Relaxed structures from a DFT study of interstitial O near the interface of Hf0.5Zr0.5O2/SiO2 on Si(001)

They can include metastable forms and reference structures, such as a clean host or a free molecule. Learned potentials proposed many of the starting structures, and made any amorphous part.

A periodic cell (H4Hf17O131Si122Zr16, charge -2), relaxed in r2SCAN:
290
Lattice="10.8885 0 0 0 10.8885 0 1.0861 -0.355 38.0228" pbc="T T T"
O 2.864 2.735 0.185
Si 4.033 3.874 0.292
O 8.329 8.119 0.251
Si 9.465 9.282 0.269
Si 1.591 1.743 0.412
Si 2.011 7.058 0.367
Si 4.125 9.395 0.426
Si 7.207 6.976 0.511
Si 7.512 1.806 0.556
Si 9.193 3.582 0.605
Si 0.254 8.156 1.54
Si 2.835 0.058 1.609
Si 8.487 0.031 1.716
Si 5.684 2.792 1.651
Si 3.028 5.472 1.726
Si 8.32 5.383 1.803
Si 5.644 8.199 1.76
Si 0.107 2.764 1.862
Si 4.288 1.377 2.971
Si 9.804 6.792 2.995
Si 1.548 9.527 2.997
Si 1.573 4.154 3.074
Si 4.352 6.8 3.135
Si 7.051 9.574 3.054
Si 9.794 1.291 3.198
Si 6.943 4.097 3.164
Si 5.642 0.022 4.386
Si 2.944 2.731 4.375
Si 8.363 2.697 4.447
Si 0.228 5.482 4.443
Si 2.925 8.183 4.391
Si 8.422 8.159 4.368
Si 5.659 5.458 4.536
Si 0.272 10.827 4.491
Si 6.999 1.347 5.788
Si 1.626 1.358 5.787
Si 4.27 4.066 5.803
Si 9.753 4.077 5.779
Si 1.587 6.83 5.786
Si 7.078 6.823 5.804
Si 4.304 9.53 5.767
Si 9.757 9.482 5.797
Si 8.382 -0.025 7.117
Si 0.234 2.708 7.133
Si 5.654 2.712 7.141
Si 2.931 5.453 7.137
Si 5.682 8.172 7.139
Si 2.969 0.001 7.161
Si 8.411 5.432 7.165
Si 0.225 8.14 7.167
Si 9.741 1.334 8.478
Si 4.338 1.354 8.527
Si 1.589 4.088 8.493
Si 7.021 4.059 8.5
Si 4.32 6.784 8.495
Si 9.768 6.781 8.54
Si 1.594 9.504 8.502
Si 7.054 9.517 8.509
Si 11.08 -0.052 9.834
Si 2.981 2.755 9.842
Si 5.717 -0.007 9.87
Si 8.368 2.676 9.851
Si 5.673 5.418 9.869
Si 11.123 5.411 9.885
Si 8.392 8.142 9.886
Si 2.975 8.152 9.859
Si 1.592 1.343 11.076
Si 9.712 4.045 11.192
Si 1.613 6.785 11.217
Si 7.02 6.774 11.238
Si 4.384 9.499 11.204
Si 7.053 1.321 11.289
Si 4.347 4.07 11.28
Si 9.734 9.498 11.274
Si 2.996 0.046 12.408
Si 11.083 2.613 12.43
Si 8.376 5.409 12.586
Si 2.992 5.48 12.607
Si 5.71 8.143 12.642
Si 11.139 8.129 12.585
Si 8.354 -0.082 12.7
Si 5.709 2.687 12.665
Si 1.551 4.001 13.698
Si 1.711 9.552 13.749
Si 4.31 1.269 13.939
Si 9.824 1.266 13.925
Si 9.769 6.764 13.942
Si 7.067 4.05 14.041
Si 4.293 6.867 14.055
Si 7.038 9.437 14.17
Si 2.642 2.478 15.055
Si 10.973 5.129 15.089
Si 0.591 0.117 15.169
Si 8.776 2.881 15.223
Si 3.321 8.723 15.233
Si 5.896 5.693 15.3
Si 5.13 10.359 15.252
Si 8.281 7.793 15.478
O 1.591 1.341 15.576
O 9.884 4.019 15.665
O 7.088 6.716 15.739
H 0.887 5.755 16.159
O 3.04 3.321 16.37
O 8.278 2.06 16.535
H 5.403 -0.09 16.649
O 11.241 10.187 16.564
O 5.164 5.277 16.675
O 2.527 8.603 16.68
O 8.959 8.033 16.945
Si 1.322 9.3 17.556
O 6.556 3.417 17.821
Si 2.63 3.334 17.946
Si 7.938 2.596 18.047
O 10.062 5.842 17.969
O 1.125 3.966 18.088
Si 5.423 4.54 18.095
Si 9.823 7.43 18.212
O 11.271 8.161 18.195
O 2.64 1.823 18.481
O 9.297 3.389 18.48
O 3.95 4.047 18.581
Si 10.544 4.444 18.678
O 1.996 10.202 18.702
O 7.524 1.397 19.012
O 6.122 5.515 19.165
Si 2.072 0.725 19.517
O 9.052 7.685 19.615
O 11.449 1.192 19.883
O 6.664 9.997 20.097
O 10.742 4.706 20.238
Si 7.562 0.438 20.331
O 9.164 0.142 20.491
O 2.963 5.599 20.589
Si 6.48 5.159 20.728
O 2.967 0.643 20.84
O 7.874 4.411 21.037
O 4.179 8.025 21.008
Si 10.423 0.938 21.097
O 5.253 4.173 21.178
Si 9.252 7.952 21.226
O 6.536 6.615 21.425
Hf 5.955 8.743 21.485
O 10.552 8.791 21.49
Si 3.747 4.559 21.626
Si 3.153 6.92 21.572
O 7.128 1.153 21.698
O 10.08 2.343 21.899
Zr 9.74 4.424 21.886
O 7.967 8.579 22.038
O 9.342 6.537 22.076
O 1.839 7.587 22.129
O 2.89 3.332 22.178
O 11.092 0.186 22.366
O 3.91 5.87 22.689
O 5.256 10.277 22.659
Hf 3.216 1.047 22.769
Zr 0.879 9.09 23.053
O 11.328 4.83 23.185
O 2.687 9.978 23.275
Zr 7.579 6.684 23.365
O 4.926 1.947 23.503
Hf 6.582 0.834 23.585
O 1.656 1.856 23.702
O 5.838 7.787 23.676
O 6.45 5.037 23.829
Hf 10.486 1.525 23.977
O 8.449 1.955 24.045
O 8.883 4.89 23.976
Hf 1.858 3.852 24.265
Zr 4.414 9.284 24.405
O 3.823 4.176 24.483
O 3.455 7.483 24.524
O 11.544 7.859 24.67
O 10.669 -0.223 24.83
Hf 4.831 5.884 24.804
Zr 10.47 6.076 24.78
O 8.772 7.536 24.785
O 6.285 10.169 24.971
O 3.699 0.422 25.139
Zr 7.551 3.641 25.053
O 10.979 3.064 25.293
O 6.519 1.75 25.521
Zr 4.474 2.47 25.586
O 1.41 5.535 25.558
O 5.704 4.11 26.043
O 2.562 2.885 26.123
Hf 2.221 7.413 26.136
O 6.655 6.46 26.217
O 3.807 8.992 26.435
O 3.828 6.049 26.625
O 8.573 9.856 26.563
O 9.79 6.081 26.651
Hf 8.272 7.689 26.77
Hf 10.502 10.475 26.848
Zr 6.77 -0.155 26.858
O 1.336 0.81 27.032
O 8.024 3.86 26.956
O 1.243 9.172 26.957
Zr 3.053 -0.166 27.063
O 9.861 1.528 27.159
Hf 0.858 2.762 27.252
O 4.699 1.111 27.418
O 6.569 8.861 27.654
Zr 6.424 5.097 27.796
O 9.94 8.02 28.078
O 1.926 6.974 28.21
O 7.241 1.243 28.26
O 10.339 4.023 28.309
Hf 8.825 2.614 28.453
O 4.838 3.827 28.493
O 2.147 3.862 28.47
O 7.97 6.295 28.52
Zr 3.343 5.532 28.575
Hf 9.892 5.964 28.785
O 5.196 6.5 28.943
O 2.637 9.877 29.045
O 10.527 10.4 28.975
Zr 11.677 8.598 29.065
Zr 5.539 2.063 29.177
Hf 5.77 8.389 29.445
O 0.854 1.933 29.475
O 7.22 3.573 29.458
O 5.351 10.489 29.623
O 3.712 1.589 29.991
O 10.978 7.007 30.222
Hf 2.305 3.016 30.308
O 9.181 1.968 30.372
O 2.939 5.128 30.524
O 7.354 8.237 30.495
Hf 3.618 10.441 30.602
Zr 10.819 0.552 30.668
O 9.452 4.751 30.85
O 4.405 8.54 31
O 11.691 9.426 31.023
O 5.761 2.634 31.329
Zr 7.832 3.324 31.447
O 1.939 0.922 31.707
O 0.975 3.764 31.723
Si 10.499 4.571 32.047
Si 7.648 8.491 32.052
O 7.048 5.041 32.199
Hf 11.086 7.92 32.215
O 3.392 3.387 32.259
O 2.333 7.279 32.349
O 9.812 0.203 32.414
O 9.103 7.949 32.382
O 7.383 10.05 32.383
Zr 2.435 5.236 32.539
Si 4.777 2.665 32.616
O 11.15 5.873 32.742
O 7.708 1.801 32.754
O 3.188 9.896 32.813
O 6.451 7.691 32.907
Si 8.325 0.34 33.005
O 4.262 1.165 33.019
Hf 4.01 8.012 33.013
Si 2.736 0.536 33.08
O 4.696 6.016 33.082
O 9.737 3.64 33.184
Si 6.338 6.033 33.211
O 5.402 3.381 33.957
O 11.184 8.754 34.044
O 1.918 0.838 34.416
O 2.386 5.257 34.533
O 8.181 0.12 34.636
O 7.153 5.911 34.635
Si 9.956 3.486 34.818
O 3.378 7.691 34.922
O 11.478 2.929 35.199
O 8.775 2.554 35.39
O 9.61 4.952 35.41
O 9.243 7.511 35.39
Si 1.933 2.009 35.532
O 3.458 2.607 35.474
Si 5.082 2.865 35.469
Si 2.424 6.52 35.527
Si 10.745 8.178 35.461
Si 7.775 1.297 35.649
Si 8.463 6.104 35.573
O 6.167 1.644 35.665
O 11.81 7.039 35.896
O 5.414 3.869 36.728
O 10.783 9.274 36.712
O 1.851 1.305 37.007
O 2.874 5.924 36.993
O 7.85 6.024 37.089
O 8.135 0.804 37.15
H 5.871 9.607 37.245
H 10.786 3.669 37.316
O 4.131 7.902 37.991

A periodic cell (H4Hf17O131Si122Zr16), relaxed in HSE06:
290
Lattice="10.8885 0 0 0 10.8885 0 1.0861 -0.355 38.0228" pbc="T T T"
O 2.869 2.715 0.166
O 8.333 8.105 0.227
Si 4.042 3.842 0.302
Si 9.473 9.26 0.282
Si 1.607 1.719 0.426
Si 2.018 7.05 0.387
Si 4.118 9.386 0.446
Si 7.214 6.966 0.51
Si 7.518 1.791 0.588
Si 9.186 3.564 0.634
Si 2.836 0.046 1.635
Si 0.253 8.138 1.558
Si 8.49 0.007 1.727
Si 5.681 2.772 1.671
Si 3.034 5.453 1.728
Si 8.315 5.376 1.814
Si 5.645 8.183 1.76
Si 0.113 2.748 1.864
Si 4.28 1.369 2.994
Si 9.795 6.784 3.009
Si 1.538 9.521 3.013
Si 1.57 4.146 3.079
Si 4.351 6.789 3.139
Si 7.044 9.561 3.061
Si 9.793 1.28 3.204
Si 6.934 4.093 3.173
Si 5.638 0.014 4.395
Si 2.936 2.729 4.388
Si 8.358 2.693 4.447
Si 0.222 5.475 4.449
Si 2.922 8.176 4.394
Si 8.414 8.153 4.38
Si 5.651 5.454 4.548
Si 0.263 10.822 4.506
Si 6.99 1.349 5.79
Si 1.614 1.359 5.797
Si 4.258 4.067 5.815
Si 9.742 4.077 5.782
Si 1.577 6.831 5.789
Si 7.066 6.823 5.814
Si 4.293 9.528 5.771
Si 9.743 9.483 5.807
Si 8.369 -0.017 7.121
Si 0.22 2.713 7.139
Si 5.645 2.714 7.147
Si 2.915 5.457 7.143
Si 5.669 8.176 7.145
Si 2.959 0.002 7.166
Si 8.401 5.433 7.17
Si 0.214 8.142 7.171
Si 9.723 1.345 8.484
Si 4.321 1.362 8.531
Si 1.568 4.098 8.499
Si 7.009 4.065 8.505
Si 4.301 6.794 8.498
Si 9.754 6.788 8.544
Si 1.578 9.513 8.505
Si 7.034 9.532 8.511
Si 11.063 -0.037 9.834
Si 2.959 2.766 9.843
Si 5.701 0.009 9.876
Si 8.356 2.69 9.861
Si 5.654 5.426 9.863
Si 11.104 5.421 9.895
Si 2.957 8.164 9.862
Si 8.376 8.16 9.879
Si 1.565 1.363 11.082
Si 9.694 4.061 11.212
Si 1.592 6.801 11.222
Si 6.998 6.795 11.218
Si 4.36 9.519 11.203
Si 7.033 1.344 11.296
Si 4.325 4.084 11.275
Si 9.712 9.52 11.269
Si 2.973 0.07 12.406
Si 11.069 2.631 12.455
Si 8.34 5.442 12.579
Si 2.975 5.494 12.605
Si 5.692 8.16 12.623
Si 11.111 8.152 12.578
Si 8.337 -0.058 12.7
Si 5.683 2.713 12.668
Si 1.545 4.025 13.723
Si 1.676 9.581 13.74
Si 4.284 1.293 13.938
Si 9.787 1.295 13.95
Si 9.73 6.797 13.932
Si 7.017 4.109 14.041
Si 4.277 6.891 14.037
Si 7.005 9.457 14.146
Si 2.632 2.497 15.084
Si 10.939 5.166 15.067
Si 0.574 0.15 15.17
Si 8.728 2.951 15.201
Si 3.294 8.733 15.194
Si 5.098 10.37 15.228
Si 5.858 5.754 15.339
Si 8.241 7.836 15.461
O 1.565 1.372 15.583
O 9.851 4.064 15.666
O 7.066 6.755 15.793
H 0.837 5.794 16.149
O 8.162 2.203 16.54
O 3.036 3.258 16.46
H 5.374 -0.101 16.632
O 11.271 10.233 16.587
O 5.094 5.402 16.737
O 2.508 8.567 16.652
O 8.933 8.139 16.928
Si 1.357 9.322 17.531
O 6.449 3.566 17.917
O 10.014 5.955 17.945
Si 7.837 2.745 18.029
Si 2.538 3.362 17.995
O 1.031 4.004 18.073
Si 5.275 4.649 18.148
Si 9.799 7.545 18.177
O 11.254 8.254 18.234
O 9.187 3.533 18.501
Si 10.471 4.548 18.626
O 2.519 1.91 18.676
O 3.795 4.18 18.653
O 2.146 10.193 18.651
O 7.426 1.536 18.996
O 5.888 5.581 19.324
Si 2.058 0.649 19.558
O 9.018 7.786 19.604
O 11.373 0.838 19.898
O 6.418 10.103 19.928
Si 7.393 0.494 20.213
O 10.71 4.855 20.184
O 8.944 -0.018 20.311
Si 6.333 5.271 20.85
O 2.894 0.586 20.93
Si 10.202 0.724 20.961
O 7.797 4.692 21.167
Si 9.196 8.101 21.189
O 9.635 2.301 21.287
Hf 5.915 8.854 21.347
O 5.26 4.219 21.499
O 6.291 6.752 21.527
O 10.419 9.022 21.519
O 7.05 1.136 21.644
O 3.226 5.802 21.745
Zr 9.735 4.632 21.82
O 4.083 8.287 21.972
O 7.833 8.665 21.981
O 9.335 6.72 22.095
O 10.487 2.79 22.34
O 2.839 3.186 22.25
Si 3.872 4.414 22.268
O 1.504 7.723 22.253
O 10.694 0.33 22.45
Si 2.97 7.22 22.46
O 5.326 10.329 22.635
Hf 3.138 1.077 22.837
O 11.334 4.991 23.214
Zr 11.527 9.279 23.19
Zr 7.58 6.704 23.348
O 2.507 10.019 23.337
Hf 6.573 0.883 23.561
O 4.896 1.988 23.614
O 1.577 1.811 23.808
O 3.831 4.643 23.921
O 6.47 5.085 23.869
O 8.408 2.015 24.001
O 8.86 4.953 23.964
Hf 10.425 1.562 24.139
O 3.325 7.245 24.125
O 5.863 7.668 24.088
Hf 1.811 3.871 24.216
Zr 4.405 9.242 24.184
Zr 10.436 6.085 24.797
O 8.706 7.503 24.831
O 11.465 7.882 24.751
O 10.683 10.596 24.848
O 6.248 10.197 24.921
Zr 7.514 3.67 25.043
Hf 5.037 5.976 25.042
O 3.719 0.36 25.107
O 11.006 3.166 25.329
O 6.583 1.729 25.558
O 1.387 5.523 25.553
Zr 4.544 2.253 25.758
O 2.708 3.052 25.948
O 5.597 4.067 25.969
Hf 2.151 7.352 26.092
O 3.704 8.818 26.099
O 6.701 6.319 26.381
O 3.777 6.089 26.586
O 8.614 9.793 26.59
O 9.775 6.052 26.681
Zr 6.814 -0.212 26.801
Hf 8.301 7.624 26.842
O 1.461 0.82 26.934
O 7.997 3.785 26.945
Hf 10.529 10.443 26.881
O 1.285 9.155 26.969
Zr 3.022 10.517 26.981
O 9.933 1.498 27.05
Hf 0.956 2.768 27.227
O 4.716 0.932 27.386
O 6.518 8.843 27.624
Zr 6.513 4.961 27.94
O 1.921 6.918 28.142
O 9.974 7.98 28.106
O 7.28 1.175 28.221
O 10.392 3.954 28.261
Hf 8.884 2.53 28.43
O 2.265 3.804 28.4
O 4.93 3.699 28.503
Zr 3.376 5.514 28.574
O 8.026 6.214 28.612
Hf 9.958 5.902 28.817
O 5.224 6.435 28.925
O 2.779 9.757 28.965
O 10.622 10.377 28.958
Zr 0.833 8.546 29.075
Zr 5.619 1.923 29.258
O 0.924 1.909 29.434
O 7.317 3.493 29.461
Hf 5.793 8.365 29.464
O 5.424 10.503 29.702
O 3.753 1.54 29.959
O 11.066 6.965 30.199
O 9.261 1.899 30.321
Hf 2.37 2.993 30.288
O 2.921 5.116 30.458
O 7.397 8.245 30.461
Hf 3.638 10.401 30.597
Zr 10.896 0.529 30.67
O 9.562 4.683 30.832
O 4.44 8.514 30.977
O 0.898 9.388 30.984
O 5.856 2.545 31.321
Zr 7.934 3.279 31.471
O 1.987 0.885 31.679
O 1.071 3.713 31.737
Si 7.731 8.448 32.024
Si 10.596 4.525 32.051
O 3.515 3.4 32.156
O 7.097 4.971 32.171
Hf 11.175 7.89 32.236
O 2.419 7.239 32.342
O 9.189 7.891 32.289
O 9.896 0.16 32.377
O 7.487 9.996 32.393
Si 4.847 2.627 32.6
Zr 2.53 5.209 32.558
O 7.822 1.749 32.707
O 11.248 5.84 32.705
O 3.236 9.869 32.775
O 6.534 7.635 32.853
Si 8.42 0.29 33.013
O 4.286 1.142 32.968
O 4.765 5.992 33.047
Hf 4.08 7.984 33.039
Si 2.773 0.504 33.072
O 9.803 3.618 33.172
Si 6.41 5.985 33.19
O 5.443 3.335 33.942
O 11.202 8.737 34.03
O 1.949 0.807 34.39
O 2.462 5.253 34.51
O 8.265 0.102 34.632
O 7.218 5.872 34.6
Si 10.012 3.458 34.828
O 3.441 7.663 34.902
O 11.534 2.899 35.181
O 8.819 2.525 35.348
O 3.503 2.551 35.429
O 9.655 4.925 35.389
O 9.286 7.477 35.35
Si 1.977 1.963 35.537
Si 5.126 2.813 35.47
Si 2.475 6.504 35.535
Si 10.775 8.16 35.464
O 6.222 1.599 35.612
Si 8.509 6.077 35.575
Si 7.831 1.271 35.655
O 11.857 7.019 35.83
O 5.447 3.807 36.723
O 10.817 9.233 36.712
O 1.893 1.262 36.995
O 2.901 5.925 36.992
O 7.883 6.01 37.071
O 8.171 0.81 37.154
H 10.745 3.624 37.321
H 5.852 9.604 37.259
O 4.117 7.904 37.997

A periodic cell (H4Hf17O131Si122Zr16), relaxed in HSE06:
290
Lattice="10.8885 0 0 0 10.8885 0 1.0861 -0.355 38.0228" pbc="T T T"
O 2.859 2.727 0.164
O 8.323 8.118 0.221
Si 4.037 3.85 0.302
Si 9.468 9.267 0.279
Si 1.602 1.727 0.429
Si 2.012 7.056 0.39
Si 4.107 9.395 0.439
Si 7.209 6.974 0.508
Si 7.513 1.799 0.589
Si 9.178 3.574 0.63
Si 2.83 0.056 1.634
Si 0.245 8.147 1.556
Si 8.486 0.017 1.726
Si 5.674 2.78 1.669
Si 3.031 5.463 1.727
Si 8.309 5.387 1.812
Si 5.636 8.194 1.752
Si 0.105 2.76 1.861
Si 4.271 1.382 2.991
Si 9.785 6.797 3.008
Si 1.528 9.534 3.009
Si 1.56 4.16 3.075
Si 4.343 6.804 3.135
Si 7.033 9.574 3.055
Si 9.784 1.295 3.201
Si 6.924 4.107 3.168
Si 5.628 0.028 4.39
Si 2.925 2.743 4.383
Si 8.347 2.708 4.442
Si 0.212 5.49 4.445
Si 2.911 8.191 4.389
Si 8.402 8.168 4.375
Si 5.642 5.469 4.542
Si 0.254 10.837 4.502
Si 1.601 1.377 5.792
Si 6.976 1.368 5.784
Si 4.245 4.086 5.808
Si 9.728 4.094 5.777
Si 1.564 6.849 5.784
Si 7.053 6.84 5.809
Si 4.28 9.546 5.766
Si 9.729 9.501 5.801
Si 8.355 0.003 7.114
Si 0.206 2.731 7.133
Si 5.629 2.733 7.139
Si 2.902 5.477 7.136
Si 5.654 8.195 7.138
Si 2.945 0.021 7.16
Si 8.387 5.452 7.164
Si 11.088 8.162 7.164
Si 4.302 1.385 8.524
Si 9.706 1.367 8.477
Si 1.551 4.12 8.489
Si 6.99 4.087 8.496
Si 4.284 6.816 8.492
Si 9.737 6.811 8.536
Si 1.56 9.535 8.498
Si 7.018 9.555 8.5
Si 11.045 -0.016 9.827
Si 2.938 2.789 9.835
Si 5.683 0.032 9.864
Si 8.337 2.713 9.852
Si 5.636 5.449 9.854
Si 11.088 5.444 9.883
Si 2.938 8.187 9.855
Si 8.358 8.185 9.869
Si 1.541 1.39 11.075
Si 9.673 4.089 11.197
Si 1.571 6.825 11.213
Si 6.977 6.825 11.206
Si 4.339 9.547 11.191
Si 7.012 1.366 11.285
Si 4.302 4.11 11.264
Si 9.691 9.545 11.262
Si 2.954 0.099 12.395
Si 11.037 2.656 12.445
Si 2.951 5.519 12.595
Si 8.327 5.477 12.56
Si 5.669 8.188 12.611
Si 11.089 8.175 12.57
Si 8.313 -0.032 12.692
Si 5.659 2.738 12.651
Si 1.513 4.052 13.706
Si 1.652 9.61 13.725
Si 4.261 1.326 13.93
Si 9.75 1.329 13.947
Si 9.706 6.828 13.931
Si 6.998 4.143 14.006
Si 4.25 6.925 14.025
Si 6.98 9.483 14.137
Si 0.541 0.179 15.148
Si 2.598 2.525 15.067
Si 10.911 5.19 15.059
Si 8.683 2.989 15.196
Si 3.269 8.771 15.185
Si 5.075 10.402 15.218
Si 5.839 5.778 15.302
Si 8.211 7.866 15.462
O 1.54 1.392 15.567
O 9.819 4.09 15.654
O 7.038 6.779 15.782
H 0.814 5.812 16.141
O 2.985 3.302 16.436
O 8.068 2.273 16.528
H 5.353 -0.071 16.622
O 2.486 8.621 16.646
O 11.225 10.254 16.556
O 5.072 5.379 16.682
O 8.889 8.179 16.932
Si 1.317 9.364 17.513
O 9.975 5.998 17.926
Si 7.786 2.776 18.042
Si 2.491 3.4 17.973
O 6.39 3.596 18.015
O 0.981 4.027 18.065
Si 5.211 4.691 18.126
Si 9.772 7.586 18.174
O 11.231 8.281 18.211
O 9.139 3.583 18.462
O 3.725 4.248 18.624
Si 10.425 4.589 18.61
O 2.067 10.249 18.64
O 2.54 1.949 18.652
O 7.426 1.523 18.974
O 5.757 5.695 19.278
Si 1.991 0.718 19.531
O 9.026 7.854 19.614
O 11.323 1.014 19.824
O 6.449 10.097 19.932
Si 7.434 0.494 20.207
O 10.642 4.913 20.169
O 8.982 0.009 20.35
Si 6.23 5.304 20.775
O 2.826 0.592 20.907
Si 10.143 1.001 20.906
O 7.669 4.646 20.983
O 9.523 2.458 21.159
Si 9.153 8.075 21.218
Hf 5.891 8.857 21.333
O 5.193 4.235 21.447
O 6.253 6.746 21.523
O 7.033 1.122 21.638
Zr 9.532 4.388 21.649
O 10.313 9.016 21.707
O 3.155 5.781 21.774
O 9.232 6.637 22.019
O 4.065 8.265 21.956
O 7.779 8.643 22.007
O 2.862 3.13 22.288
Si 3.838 4.402 22.268
O 1.475 7.716 22.294
O 10.76 0.535 22.357
Si 2.949 7.217 22.471
O 5.277 10.343 22.637
Hf 3.196 1.012 22.8
O 11.079 3.539 22.832
O 11.396 4.918 23.131
Zr 11.525 9.301 23.221
Zr 7.58 6.688 23.321
O 2.542 9.987 23.356
Hf 6.611 0.855 23.545
O 4.934 1.955 23.641
O 1.699 1.679 23.912
O 3.851 4.616 23.922
O 8.912 4.902 23.916
O 6.502 5.057 23.868
O 8.472 2.051 23.961
Hf 10.494 1.604 24.072
O 3.325 7.234 24.131
O 5.858 7.637 24.098
Zr 4.425 9.218 24.21
Hf 1.888 3.743 24.274
O 10.665 -0.231 24.822
Zr 10.397 6.066 24.83
O 8.697 7.455 24.841
O 11.431 7.881 24.767
O 6.323 10.161 24.897
Zr 7.552 3.65 25.04
Hf 5.052 5.943 25.044
O 3.808 0.282 25.159
O 11.074 3.132 25.396
O 1.393 5.519 25.464
O 6.656 1.695 25.552
Zr 4.604 2.201 25.767
O 2.775 3.019 25.985
O 5.63 4.029 25.968
Hf 2.156 7.321 26.075
O 3.725 8.762 26.125
O 6.703 6.297 26.394
O 3.773 6.035 26.576
O 8.659 9.76 26.596
O 9.78 6.008 26.676
Zr 6.866 -0.229 26.784
O 1.507 0.781 26.947
O 8.023 3.766 26.95
Hf 8.301 7.604 26.861
Hf 10.568 10.442 26.87
O 1.302 9.131 26.964
Zr 3.066 10.472 26.999
O 9.976 1.478 27.113
Hf 0.982 2.718 27.28
O 4.771 0.902 27.406
O 6.548 8.83 27.627
Zr 6.525 4.93 27.94
O 1.922 6.881 28.128
O 9.988 7.923 28.116
O 7.311 1.149 28.228
O 10.416 3.938 28.286
Hf 8.899 2.518 28.447
O 2.287 3.781 28.421
O 4.95 3.671 28.508
Zr 3.391 5.495 28.576
O 8.038 6.188 28.614
Hf 9.969 5.875 28.849
O 5.233 6.42 28.92
O 10.64 10.341 28.949
O 2.805 9.71 28.978
Zr 0.848 8.517 29.071
Zr 5.641 1.89 29.264
O 0.951 1.878 29.443
O 7.329 3.471 29.474
Hf 5.804 8.349 29.466
O 5.442 10.481 29.721
O 3.769 1.514 29.964
O 11.091 6.94 30.21
O 9.286 1.884 30.335
Hf 2.393 2.972 30.305
O 2.944 5.098 30.466
O 7.408 8.221 30.463
Hf 3.653 10.377 30.609
Zr 10.909 0.499 30.67
O 9.571 4.678 30.836
O 4.46 8.492 30.988
O 0.91 9.368 30.982
O 5.868 2.524 31.33
Zr 7.944 3.259 31.483
O 1.998 0.866 31.685
O 1.08 3.7 31.738
Si 7.744 8.425 32.026
Si 10.607 4.513 32.054
O 3.525 3.378 32.166
O 7.106 4.952 32.174
Hf 11.189 7.874 32.242
O 2.431 7.224 32.348
O 9.203 7.867 32.285
O 9.908 0.134 32.378
O 7.501 9.973 32.398
Si 4.859 2.607 32.608
Zr 2.543 5.194 32.564
O 7.834 1.725 32.71
O 11.26 5.825 32.714
O 3.246 9.851 32.78
O 6.545 7.614 32.856
Si 8.434 0.267 33.018
O 4.297 1.122 32.976
Hf 4.095 7.967 33.046
Si 2.783 0.486 33.079
O 4.774 5.973 33.053
O 9.807 3.606 33.17
Si 6.419 5.965 33.194
O 5.454 3.321 33.945
O 11.208 8.73 34.029
O 1.956 0.792 34.395
O 2.471 5.243 34.516
O 8.274 0.086 34.637
O 7.225 5.854 34.604
Si 10.017 3.447 34.828
O 3.451 7.651 34.906
O 11.539 2.889 35.174
O 8.823 2.514 35.343
O 9.292 7.467 35.346
O 3.509 2.539 35.425
O 9.661 4.915 35.388
Si 1.982 1.954 35.537
Si 5.132 2.803 35.473
Si 2.48 6.496 35.539
Si 10.779 8.155 35.464
O 6.226 1.587 35.614
Si 8.516 6.067 35.577
Si 7.836 1.26 35.656
O 11.862 7.014 35.827
O 5.45 3.803 36.721
O 10.818 9.232 36.706
O 1.891 1.26 36.996
O 2.9 5.921 36.998
O 7.887 6.007 37.07
O 8.175 0.808 37.156
H 5.838 9.613 37.25
H 10.736 3.632 37.316
O 4.104 7.914 37.992
